Relaxed structures from a DFT study of Ti on Zn's site in ZnSe (F-43m)

They can include metastable forms and reference structures, such as a clean host or a free molecule. Learned potentials proposed many of the starting structures, and made any amorphous part.

A periodic cell (Se128TiZn127, charge +2), relaxed in DD-r2SCAN (15.6% exact exchange):
256
Lattice="-11.328 11.328 11.328 11.328 -11.328 11.328 11.328 11.328 -11.328" pbc="T T T"
Se 9.912 9.91 -9.909
Zn 11.329 8.493 -8.496
Zn 8.495 11.328 -8.496
Zn 11.322 5.668 -5.663
Zn 8.492 8.492 -5.677
Se 7.081 7.077 -4.252
Se 9.913 9.91 -4.26
Se 7.077 12.746 -4.26
Se 9.913 4.251 -4.245
Se 15.572 4.25 -4.245
Se 12.741 7.082 -4.246
Se 4.249 15.574 -4.246
Zn 5.644 8.477 -2.859
Zn 8.495 11.328 -2.876
Zn 11.322 2.833 -2.827
Zn 16.972 2.851 -2.804
Zn 8.49 5.658 -2.838
Zn 14.153 5.67 -2.826
Zn 11.323 8.5 -2.848
Zn 5.667 14.156 -2.848
Zn 2.837 16.986 -2.826
Se 4.244 1.418 -1.419
Se 15.572 1.414 -1.412
Se 7.081 4.244 -1.418
Se 12.741 4.25 -1.414
Se 4.244 7.077 -1.418
Se 9.917 7.085 -1.41
Se 7.08 9.913 -1.438
Se 12.738 9.906 -1.41
Se 4.252 12.75 -1.411
Se 9.91 12.743 -1.439
Se 1.417 15.574 -1.414
Se 7.073 15.57 -1.411
Zn 8.421 8.431 -0.065
Zn 5.598 11.254 -0.065
Zn 0.003 -0.003 0.013
Zn 11.329 0 -0.002
Zn 16.987 0.003 0.013
Zn 2.826 2.827 0
Zn 8.492 2.819 -0.004
Zn 14.155 2.833 0.005
Zn 5.644 5.637 -0.018
Zn 11.323 5.648 0.004
Zn 2.803 8.477 -0.018
Zn 2.815 14.156 0.004
Zn -0.001 16.987 0.005
Se 4.246 -1.413 1.415
Se 9.912 -1.413 1.415
Se 15.574 -1.417 1.419
Se 1.416 1.417 1.419
Se 7.077 1.413 1.415
Se 12.744 1.413 1.415
Se 18.405 1.417 1.419
Se -1.416 4.249 1.419
Se 4.244 4.244 1.418
Se 9.913 4.236 1.414
Se 15.572 4.251 1.414
Se 1.411 7.077 1.418
Se 7.08 7.057 1.417
Se 12.738 7.085 1.41
Se 4.225 9.913 1.417
Se 9.884 9.939 1.443
Se 1.403 12.746 1.414
Se 7.106 12.717 1.443
Se 4.252 15.57 1.41
Se 1.418 18.405 1.414
Zn 5.659 -2.819 2.835
Zn 11.331 -2.819 2.829
Zn 2.831 0 2.832
Zn 8.495 0 2.832
Zn 14.159 0 2.832
Zn 0.001 2.834 2.832
Zn 5.659 2.819 2.829
Zn 11.331 2.819 2.836
Zn 16.989 2.834 2.832
Zn 8.495 5.62 2.832
Zn -2.833 5.664 2.832
Zn 2.825 5.658 2.827
Zn 14.165 5.658 2.837
Zn 5.598 8.431 2.759
Zn -0.014 8.492 2.829
Zn -2.833 11.328 2.832
Zn 2.787 11.328 2.832
Ti 8.495 11.328 2.832
Zn -0.014 14.164 2.835
Zn -2.833 16.992 2.832
Zn 2.825 16.998 2.837
Zn 11.392 8.431 2.906
Zn 5.598 14.225 2.906
Se 4.244 -4.244 4.246
Se 9.913 -4.236 4.25
Se 1.416 -1.417 4.245
Se 7.077 -1.413 4.25
Se 12.744 -1.413 4.249
Se 18.405 -1.418 4.245
Se -1.416 1.417 4.245
Se 4.246 1.413 4.249
Se 9.912 1.413 4.25
Se 15.574 1.417 4.245
Se 7.077 4.236 4.25
Se 12.745 4.244 4.246
Se -1.42 7.079 4.249
Se 9.91 7.058 4.247
Se -4.246 9.911 4.25
Se 1.403 9.91 4.25
Se 7.107 9.939 4.221
Se -1.42 12.746 4.25
Se 4.225 12.743 4.247
Se 9.884 12.717 4.221
Se -4.246 15.577 4.249
Se 1.411 15.578 4.246
Se -1.416 18.407 4.245
Se 15.572 -4.251 4.25
Se 1.418 4.251 4.25
Se 4.252 7.085 4.254
Zn 5.644 -5.637 5.683
Zn 11.323 -5.648 5.661
Zn 2.827 -2.827 5.664
Zn 8.492 -2.819 5.668
Zn 14.154 -2.832 5.659
Zn 0.003 0.003 5.651
Zn 5.661 0 5.666
Zn 11.329 0 5.666
Zn 16.987 -0.004 5.651
Zn -2.83 2.836 5.651
Zn 2.835 2.832 5.659
Zn 8.498 2.819 5.668
Zn 14.163 2.827 5.665
Zn 5.667 5.648 5.66
Zn 11.346 5.637 5.683
Zn -5.66 5.659 5.665
Zn -0.001 5.668 5.659
Zn 8.569 8.431 5.729
Zn -2.833 8.494 5.666
Zn 2.815 8.5 5.661
Zn -5.652 11.325 5.668
Zn -0.014 11.331 5.668
Zn 11.392 11.254 5.729
Zn 5.598 11.401 5.729
Zn -2.833 14.162 5.666
Zn 2.804 14.179 5.683
Zn 8.421 14.224 5.729
Se 7.081 -4.244 7.083
Se 12.741 -4.25 7.079
Se 4.244 -1.418 7.083
Se 9.912 -1.413 7.081
Se 15.572 -1.414 7.076
Se 1.418 1.414 7.076
Se 7.078 1.413 7.081
Se 12.746 1.418 7.083
Se 4.249 4.25 7.078
Se 9.909 4.244 7.083
Se -1.419 4.25 7.076
Se -4.251 7.077 7.083
Se 1.417 7.082 7.078
Se 7.073 7.085 7.075
Se 12.745 7.077 7.083
Se -7.077 9.914 7.083
Se -1.42 9.911 7.081
Se 4.252 9.906 7.075
Se 9.91 9.913 7.103
Se -4.246 12.745 7.081
Se 1.411 12.742 7.083
Se 7.08 12.743 7.103
Zn 11.323 -8.5 8.513
Zn 8.49 -5.658 8.502
Zn 14.153 -5.67 8.49
Zn 5.663 -2.827 8.501
Zn 11.322 -2.832 8.492
Zn 2.837 0.005 8.49
Zn 8.495 0 8.496
Zn 14.153 -0.005 8.49
Zn 5.668 2.832 8.492
Zn 11.327 2.827 8.501
Zn 0.018 2.851 8.468
Zn -2.828 5.67 8.49
Zn 2.837 5.67 8.49
Zn 8.5 5.658 8.502
Zn -5.66 8.496 8.501
Zn -0.001 8.501 8.492
Zn 5.666 8.5 8.513
Zn 11.346 8.477 8.524
Zn -8.491 11.323 8.502
Zn -2.833 11.328 8.496
Zn 2.825 11.333 8.502
Zn 8.495 11.328 8.54
Zn -5.666 14.155 8.492
Se 9.913 -9.91 9.924
Se 7.081 -7.077 9.916
Se 12.741 -7.082 9.91
Se 9.913 -4.251 9.909
Se 4.245 -4.246 9.914
Se 7.082 -1.417 9.911
Se 12.739 -1.414 9.909
Se 4.251 1.414 9.909
Se 9.908 1.417 9.911
Se 1.418 4.25 9.909
Se 7.077 4.251 9.909
Se -7.079 7.078 9.914
Se -1.419 7.084 9.909
Se 4.248 7.082 9.91
Se 9.909 7.077 9.916
Se -9.91 9.914 9.916
Se -4.25 9.915 9.911
Se 1.418 9.91 9.909
Se 7.077 9.91 9.924
Se -1.416 12.741 9.911
Zn 8.492 -8.492 11.341
Zn 5.663 -5.659 11.333
Zn 11.322 -5.668 11.328
Zn 2.847 -2.828 11.332
Zn 8.495 -2.834 11.326
Zn 5.676 0.003 11.324
Zn 11.314 -0.003 11.324
Zn 0.064 0.074 11.263
Zn 8.495 2.834 11.326
Zn -2.759 2.897 11.263
Zn 2.858 2.851 11.309
Zn -5.661 5.68 11.332
Zn 0.018 5.691 11.309
Zn 5.668 5.668 11.328
Zn -8.493 8.495 11.333
Zn -2.83 8.509 11.324
Zn 2.835 8.501 11.328
Zn 8.498 8.492 11.341
Zn -5.667 11.328 11.326
Se 7.082 -4.249 12.743
Se 4.259 -1.418 12.742
Se 9.908 -1.417 12.743
Se 1.438 1.415 12.745
Se 7.082 1.418 12.743
Se 9.908 4.249 12.743
Se -1.418 4.27 12.745
Se 4.251 4.251 12.746
Se -4.251 7.091 12.742
Se 1.418 7.084 12.746
Se 7.078 7.079 12.747
Zn 0.064 2.897 14.086
Zn 5.676 -2.836 14.164
Zn 2.875 0 14.16
Zn 5.676 2.836 14.157
Zn -2.833 5.708 14.16
Zn 2.837 5.67 14.155
Zn 5.66 8.494 14.16
Se 7.078 -7.079 15.573
Se 4.251 -4.251 15.574
Se 1.438 -1.415 15.575
Se 4.259 1.418 15.578
Se 1.41 4.243 15.582
Se -4.248 4.27 15.575
Zn 2.858 -2.851 17.011
Zn 2.847 2.828 16.989
Zn 5.662 5.659 16.987
Se 1.409 1.422 18.403
Se -1.411 4.242 18.403
Se 4.245 4.246 18.407

A periodic cell (Se128TiZn127, charge +1, net moment 1 μB), relaxed in DD-r2SCAN (15.6% exact exchange):
256
Lattice="-11.328 11.328 11.328 11.328 -11.328 11.328 11.328 11.328 -11.328" pbc="T T T"
Se 9.902 9.903 -9.867
Zn 11.362 8.454 -8.446
Zn 8.453 11.362 -8.446
Se 9.907 7.074 -7.069
Se 7.073 9.908 -7.068
Zn 5.666 5.667 -5.666
Zn 11.332 5.655 -5.652
Zn 5.654 11.332 -5.652
Zn 8.496 8.496 -5.649
Se 4.248 4.249 -4.25
Se 9.91 4.245 -4.245
Se 15.576 4.247 -4.248
Se 7.078 7.079 -4.245
Se 12.743 7.077 -4.241
Se 4.245 9.91 -4.245
Se 9.91 9.911 -4.239
Se 7.076 12.744 -4.241
Se 4.247 15.576 -4.248
Zn 5.674 2.84 -2.84
Zn 11.328 2.83 -2.831
Zn 2.84 5.675 -2.84
Zn 8.497 5.664 -2.83
Zn 14.161 5.66 -2.827
Zn 5.663 8.497 -2.83
Zn 11.329 8.493 -2.823
Zn 2.829 11.329 -2.831
Zn 8.493 11.33 -2.823
Zn 5.659 14.161 -2.827
Se 4.254 1.415 -1.416
Se 9.912 1.415 -1.416
Se 15.572 1.416 -1.417
Se 7.079 4.247 -1.414
Se 12.743 4.246 -1.415
Se 1.414 4.254 -1.415
Se 4.247 7.08 -1.414
Se 9.91 7.078 -1.414
Se 1.414 9.912 -1.416
Se 7.077 9.911 -1.414
Se 4.245 12.744 -1.415
Se 1.415 15.573 -1.417
Ti 0 0 0
Zn 5.682 0 0
Zn 11.327 0 0
Zn 16.973 0 0
Zn 8.5 2.832 -0.002
Zn 14.155 2.832 0.002
Zn 2.863 2.864 -0.03
Zn -0.001 5.682 0
Zn 5.665 5.665 -0.002
Zn 11.327 5.662 0
Zn 2.831 8.5 -0.002
Zn 8.493 8.494 0
Zn -0.001 11.328 0
Zn 5.661 11.328 0
Zn 2.831 14.155 0.001
Zn -0.001 16.974 0
Se 4.254 -1.415 1.415
Se 9.912 -1.415 1.416
Se 15.572 -1.416 1.417
Se 7.082 1.416 1.417
Se 12.743 1.415 1.416
Se 18.401 1.415 1.415
Se 4.244 4.245 1.423
Se 9.912 4.246 1.415
Se 15.576 4.247 1.414
Se -1.415 4.254 1.415
Se 1.415 7.083 1.417
Se 7.076 7.077 1.416
Se 12.744 7.078 1.414
Se -1.415 9.912 1.416
Se 4.245 9.912 1.415
Se 9.91 9.911 1.413
Se 1.414 12.744 1.416
Se 7.077 12.745 1.414
Se -1.416 15.573 1.417
Se 4.246 15.576 1.414
Se 1.414 18.402 1.415
Se 1.425 1.425 1.461
Zn 5.674 -2.84 2.84
Zn 11.328 -2.83 2.831
Zn 16.983 -2.829 2.834
Zn 8.5 -0.002 2.835
Zn 14.155 0.002 2.835
Zn 5.672 2.829 2.834
Zn 11.327 2.83 2.831
Zn 16.981 2.84 2.84
Zn -2.841 5.675 2.84
Zn 2.828 5.673 2.834
Zn 8.494 5.66 2.827
Zn 14.158 5.664 2.83
Zn -0.002 8.501 2.835
Zn 5.659 8.495 2.827
Zn 11.326 8.493 2.823
Zn -2.83 11.329 2.831
Zn 2.829 11.327 2.831
Zn 8.493 11.326 2.823
Zn 0.001 14.155 2.835
Zn 5.663 14.158 2.83
Zn -2.829 16.983 2.834
Zn 2.84 16.981 2.84
Zn 2.874 -0.034 2.882
Zn -0.035 2.874 2.882
Se 4.248 -4.249 4.25
Se 9.91 -4.245 4.245
Se 15.576 -4.247 4.248
Se 7.08 -1.415 4.249
Se 12.743 -1.416 4.249
Se 9.912 1.416 4.249
Se 15.575 1.415 4.249
Se -4.249 4.249 4.25
Se 7.079 4.247 4.248
Se 12.745 4.245 4.245
Se -1.416 7.08 4.249
Se 4.247 7.08 4.248
Se 9.911 7.077 4.241
Se -4.246 9.91 4.244
Se 1.416 9.912 4.249
Se 7.076 9.912 4.241
Se -1.417 12.743 4.249
Se 4.245 12.746 4.244
Se -4.248 15.576 4.248
Se 1.415 15.576 4.249
Se 1.419 -1.419 4.268
Se -1.42 1.419 4.268
Se 4.254 1.42 4.26
Se 1.42 4.254 4.259
Zn 8.484 8.484 5.644
Zn 5.666 -5.667 5.666
Zn 2.843 -2.844 5.684
Zn 8.498 -2.832 5.665
Zn 14.159 -2.83 5.663
Zn -0.001 0 5.689
Zn 5.672 -0.004 5.676
Zn 11.327 0 5.664
Zn -2.844 2.844 5.684
Zn 2.831 2.832 5.679
Zn 8.496 2.83 5.663
Zn 14.157 2.832 5.665
Zn -5.667 5.667 5.666
Zn -0.005 5.673 5.675
Zn 5.661 5.661 5.662
Zn 11.323 5.655 5.652
Zn -2.832 8.498 5.665
Zn 2.829 8.496 5.663
Zn -0.001 11.328 5.664
Zn 5.655 11.323 5.652
Zn -2.83 14.16 5.663
Zn 2.831 14.158 5.665
Se 7.08 -4.248 7.08
Se 12.743 -4.248 7.079
Se 4.251 -1.416 7.087
Se 9.911 -1.415 7.079
Se 1.416 1.417 7.089
Se 7.082 1.418 7.083
Se 12.744 1.415 7.079
Se 4.249 4.249 7.083
Se 9.912 4.248 7.079
Se -1.416 4.251 7.087
Se -4.249 7.081 7.08
Se 1.417 7.083 7.083
Se 7.079 7.079 7.078
Se 12.748 7.074 7.068
Se -1.416 9.912 7.079
Se 4.247 9.913 7.079
Se 9.908 9.909 7.06
Se -4.248 12.743 7.079
Se 1.415 12.744 7.079
Se 7.073 12.748 7.068
Zn 11.293 8.454 8.446
Zn 8.453 11.294 8.446
Zn 8.499 -5.655 8.494
Zn 5.668 -2.833 8.501
Zn 11.329 -2.827 8.493
Zn 2.834 -0.002 8.505
Zn 8.498 -0.001 8.497
Zn -0.002 2.835 8.505
Zn 5.663 2.831 8.498
Zn 11.326 2.827 8.493
Zn -2.834 5.668 8.501
Zn 2.83 5.664 8.498
Zn 8.487 5.653 8.488
Zn 14.156 5.655 8.494
Zn -5.656 8.499 8.494
Zn -0.001 8.498 8.497
Zn 5.653 8.488 8.488
Zn -2.828 11.329 8.493
Zn 2.827 11.326 8.493
Zn 5.655 14.157 8.494
Se 7.082 -7.083 9.905
Se 4.25 -4.251 9.912
Se 9.912 -4.245 9.91
Se 1.417 -1.417 9.915
Se 7.081 -1.416 9.913
Se -1.418 1.417 9.915
Se 4.249 1.417 9.914
Se 9.913 1.416 9.912
Se 1.416 4.25 9.914
Se 7.08 4.248 9.914
Se -4.252 4.251 9.912
Se -7.084 7.083 9.905
Se -1.416 7.082 9.913
Se 4.248 7.081 9.914
Se 9.913 7.074 9.913
Se -4.246 9.912 9.91
Se 1.415 9.913 9.912
Se 7.073 9.913 9.912
Zn 5.662 -5.663 11.33
Zn 2.834 -2.834 11.328
Zn 8.496 -2.827 11.329
Zn -0.001 0 11.328
Zn 5.665 0 11.328
Zn -2.835 2.834 11.328
Zn 2.834 2.834 11.328
Zn 8.496 2.827 11.326
Zn -5.663 5.663 11.33
Zn -0.001 5.666 11.328
Zn 5.662 5.663 11.326
Zn -2.828 8.496 11.329
Zn 2.827 8.496 11.326
Zn 8.464 8.464 11.298
Zn 8.464 -8.464 11.357
Zn -8.465 8.464 11.357
Se 7.08 -4.248 12.742
Se 4.249 -1.417 12.741
Se 1.417 1.417 12.741
Se 7.081 1.416 12.743
Se -1.418 4.25 12.741
Se 4.251 4.251 12.744
Se -4.249 7.081 12.742
Se 1.415 7.082 12.743
Se 7.082 7.083 12.751
Zn 5.663 -2.831 14.157
Zn 2.834 0.002 14.151
Zn 0.001 2.835 14.151
Zn 5.668 2.833 14.155
Zn -2.831 5.664 14.157
Zn 2.833 5.668 14.155
Se 4.249 -4.249 15.573
Se 1.416 -1.417 15.567
Se -1.418 1.417 15.567
Se 4.251 1.416 15.569
Se -4.25 4.249 15.573
Se 1.415 4.251 15.569
Zn 2.831 -2.832 16.977
Zn -0.001 0 16.967
Zn 5.672 0.004 16.98
Zn -2.832 2.832 16.977
Zn 2.843 2.844 16.972
Zn 0.004 5.673 16.98
Se 4.254 -1.42 18.396
Se 1.419 1.419 18.388
Se -1.421 4.254 18.396
Zn 2.874 0.034 19.774
Zn 0.034 2.874 19.774
Se 1.425 -1.425 21.195
Se -1.426 1.425 21.195

A periodic cell (Se128TiZn127, net moment 2 μB), relaxed in DD-r2SCAN (15.6% exact exchange):
256
Lattice="-11.328 11.328 11.328 11.328 -11.328 11.328 11.328 11.328 -11.328" pbc="T T T"
Se 9.844 9.844 -9.844
Zn 11.323 8.467 -8.466
Zn 8.466 11.323 -8.466
Se 9.904 7.059 -7.059
Se 7.058 9.905 -7.059
Zn 5.662 5.662 -5.662
Zn 11.329 5.652 -5.651
Zn 8.492 8.492 -5.657
Zn 5.651 11.33 -5.651
Se 15.571 4.251 -4.251
Se 4.251 15.571 -4.251
Se 4.246 4.247 -4.247
Se 9.911 4.241 -4.24
Se 7.076 7.077 -4.243
Se 12.743 7.08 -4.247
Se 4.24 9.911 -4.24
Se 9.911 9.912 -4.249
Se 7.079 12.744 -4.247
Zn 5.664 2.832 -2.832
Zn 11.329 2.827 -2.827
Zn 16.985 2.835 -2.835
Zn 2.831 5.665 -2.832
Zn 8.496 5.663 -2.83
Zn 14.158 5.665 -2.831
Zn 5.662 8.497 -2.83
Zn 11.327 8.496 -2.833
Zn 2.827 11.329 -2.827
Zn 8.496 11.328 -2.833
Zn 5.665 14.158 -2.831
Zn 2.835 16.985 -2.835
Se 4.248 1.417 -1.417
Se 9.91 1.414 -1.414
Se 15.577 1.416 -1.416
Se 1.417 4.248 -1.417
Se 7.08 4.248 -1.415
Se 12.744 4.247 -1.415
Se 4.248 7.081 -1.415
Se 9.912 7.08 -1.416
Se 1.413 9.911 -1.414
Se 7.08 9.913 -1.416
Se 4.247 12.744 -1.415
Se 1.415 15.577 -1.416
Ti -0.001 0 0
Zn 5.661 0 0
Zn 11.327 0 0
Zn 16.993 0 0
Zn 8.494 2.832 0.001
Zn 14.16 2.832 0
Zn 2.861 2.861 0.005
Zn -0.001 5.662 0
Zn 5.676 5.676 -0.002
Zn 11.327 5.664 0
Zn 2.831 8.495 0.001
Zn 8.5 8.501 -0.001
Zn -0.001 11.328 0
Zn 5.663 11.328 0
Zn 2.831 14.161 0
Zn -0.001 16.994 0
Se 4.248 -1.417 1.418
Se 9.91 -1.414 1.414
Se 15.577 -1.416 1.416
Se 7.078 1.416 1.416
Se 12.745 1.414 1.414
Se 18.407 1.417 1.418
Se -1.418 4.248 1.418
Se 9.911 4.247 1.415
Se 15.575 4.248 1.416
Se 4.268 4.269 1.423
Se 1.415 7.079 1.416
Se 7.087 7.087 1.417
Se 12.742 7.081 1.417
Se -1.415 9.911 1.414
Se 4.247 9.912 1.415
Se 9.913 9.914 1.418
Se 1.413 12.745 1.414
Se 7.08 12.743 1.417
Se -1.417 15.577 1.416
Se 4.248 15.575 1.416
Se 1.417 18.408 1.418
Se 1.483 1.484 1.484
Zn 5.664 -2.832 2.832
Zn 11.329 -2.827 2.828
Zn 16.985 -2.835 2.836
Zn 8.494 0 2.832
Zn 14.16 0 2.832
Zn 5.67 2.835 2.836
Zn 11.326 2.827 2.828
Zn 16.99 2.832 2.832
Zn -2.833 5.665 2.832
Zn 2.835 5.671 2.836
Zn 8.497 5.665 2.831
Zn 14.158 5.663 2.83
Zn 0 8.495 2.832
Zn 5.664 8.498 2.831
Zn 11.328 8.496 2.833
Zn -2.828 11.329 2.828
Zn 2.827 11.327 2.828
Zn 8.496 11.328 2.833
Zn -0.001 14.161 2.832
Zn 5.662 14.159 2.83
Zn -2.836 16.985 2.836
Zn 2.832 16.991 2.832
Zn 2.861 0.005 2.861
Zn 0.004 2.861 2.861
Se 4.246 -4.247 4.247
Se 9.911 -4.241 4.241
Se 1.417 -1.417 4.248
Se 7.08 -1.416 4.248
Se 12.744 -1.415 4.248
Se -1.418 1.417 4.248
Se 9.911 1.415 4.248
Se 15.574 1.416 4.248
Se -4.248 4.247 4.247
Se 12.744 4.241 4.241
Se -1.416 7.081 4.248
Se 9.912 7.08 4.247
Se -4.241 9.911 4.241
Se 1.414 9.912 4.248
Se 7.079 9.912 4.247
Se -1.416 12.744 4.248
Se 4.24 12.745 4.241
Se 1.415 15.575 4.248
Se 15.57 -4.251 4.252
Se 4.268 1.423 4.269
Se 1.422 4.269 4.269
Se 7.084 4.251 4.251
Se 4.251 7.085 4.252
Se -4.252 15.571 4.252
Zn 5.662 -5.662 5.663
Zn 11.329 -5.652 5.652
Zn 2.832 -2.832 5.665
Zn 8.496 -2.83 5.663
Zn 14.158 -2.831 5.665
Zn -0.001 0 5.662
Zn 5.676 -0.002 5.676
Zn 11.327 0 5.664
Zn -2.833 2.832 5.665
Zn 2.835 2.835 5.671
Zn 8.497 2.831 5.665
Zn 14.158 2.83 5.663
Zn -5.663 5.662 5.663
Zn -0.003 5.676 5.677
Zn 5.665 5.666 5.666
Zn 11.325 5.652 5.652
Zn -2.831 8.497 5.663
Zn 2.831 8.498 5.665
Zn 8.495 8.496 5.663
Zn -5.652 11.33 5.652
Zn -0.001 11.328 5.664
Zn 5.651 11.326 5.652
Zn -2.832 14.158 5.665
Zn 2.83 14.159 5.663
Se 9.904 -7.059 7.059
Se 7.076 -4.243 7.077
Se 12.743 -4.247 7.08
Se 4.248 -1.416 7.081
Se 9.912 -1.416 7.081
Se 1.415 1.416 7.079
Se 7.087 1.417 7.088
Se 12.742 1.416 7.081
Se -1.416 4.248 7.081
Se 9.912 4.247 7.08
Se 4.251 4.251 7.085
Se -4.244 7.077 7.077
Se 1.416 7.087 7.088
Se 7.08 7.081 7.081
Se 12.75 7.059 7.059
Se -7.059 9.905 7.059
Se -1.417 9.913 7.081
Se 4.247 9.912 7.08
Se 9.91 9.911 7.08
Se -4.248 12.744 7.08
Se 1.416 12.743 7.081
Se 7.058 12.751 7.059
Zn 11.323 -8.467 8.467
Zn 8.492 -5.657 8.493
Zn 5.662 -2.83 8.497
Zn 11.327 -2.833 8.497
Zn 2.831 0 8.495
Zn 8.5 -0.001 8.501
Zn 0 2.832 8.495
Zn 5.664 2.831 8.498
Zn 11.328 2.833 8.497
Zn -2.831 5.663 8.497
Zn 2.83 5.665 8.498
Zn 8.495 5.663 8.496
Zn -5.658 8.493 8.493
Zn -0.002 8.501 8.501
Zn 5.662 8.496 8.496
Zn 11.332 8.467 8.467
Zn -8.467 11.323 8.467
Zn -2.834 11.328 8.497
Zn 2.832 11.328 8.497
Zn 8.466 11.333 8.467
Se 9.844 -9.844 9.845
Se -9.845 9.844 9.844
Se 7.058 -7.059 9.905
Se 4.24 -4.241 9.912
Se 9.911 -4.249 9.912
Se 1.413 -1.414 9.911
Se 7.08 -1.416 9.913
Se -1.415 1.414 9.911
Se 4.247 1.415 9.912
Se 9.913 1.417 9.914
Se -4.241 4.241 9.911
Se 1.414 4.247 9.912
Se 7.079 4.247 9.913
Se -7.059 7.059 9.905
Se -1.417 7.081 9.913
Se 4.247 7.08 9.913
Se 9.91 7.08 9.911
Se -4.25 9.912 9.912
Se 1.417 9.914 9.914
Se 7.079 9.911 9.911
Zn 8.466 -8.467 11.324
Zn 5.651 -5.652 11.33
Zn 2.827 -2.827 11.329
Zn 8.496 -2.833 11.328
Zn -0.001 0 11.328
Zn 5.663 0 11.328
Zn -2.828 2.827 11.329
Zn 2.827 2.827 11.327
Zn 8.496 2.833 11.329
Zn -5.652 5.652 11.33
Zn -0.001 5.664 11.328
Zn 5.651 5.652 11.326
Zn -8.467 8.467 11.324
Zn -2.834 8.496 11.328
Zn 2.832 8.496 11.329
Zn 8.466 8.467 11.333
Se 7.079 -4.247 12.744
Se 4.247 -1.415 12.745
Se 1.413 1.414 12.746
Se 7.08 1.416 12.743
Se -1.416 4.247 12.744
Se 4.24 4.241 12.745
Se -4.248 7.08 12.744
Se 1.416 7.081 12.743
Se 7.058 7.059 12.751
Zn 5.665 -2.831 14.158
Zn 2.831 0 14.161
Zn -0.001 2.832 14.161
Zn 5.662 2.83 14.159
Zn -2.832 5.665 14.158
Zn 2.83 5.663 14.159
Se 4.251 -4.251 15.571
Se 1.415 -1.416 15.577
Se -1.417 1.416 15.577
Se 4.248 1.416 15.575
Se 1.415 4.248 15.575
Se -4.252 4.251 15.571
Zn 2.835 -2.835 16.986
Zn -0.001 0 16.994
Zn -2.836 2.835 16.986
Zn 2.832 2.832 16.991
Se 1.417 1.417 18.408
